First-principles data

* tetragonal calcium cobalt manganese germanide (CaCoMnGe2) [I-4m2, #119], biaxially strained by +1.5% in the (001) plane, cell otherwise fixed: PET-OMat-S (machine-learned potential) strain energy per atom 4.249 meV/atom, average in-plane stress (σ_xx + σ_yy)/2 (tensile > 0) 2.561 GPa